Simulation summary

r2SCAN meta-GGA predicts that tetragonal Zn2BC2 [I4/mmm] has a density of states within about 0.2 eV of the Fermi level of 0.141 states/eV per atom. SG4 gives cubic Zr3TaN [Pm-3m] (lattice fixed to that of Ti3TaN) a density of states within about 0.2 eV of the Fermi level of 0.481 states/eV per atom. TM gives hexagonal SbCu [P63/mmc] a density of states within about 0.2 eV of the Fermi level of 0.427 states/eV per atom and a mean Fermi velocity of 7.778 10⁵ m/s. DFT-LDA gives Sn2CGe [P63mc] a density of states within about 0.2 eV of the Fermi level of 0.165 states/eV per atom.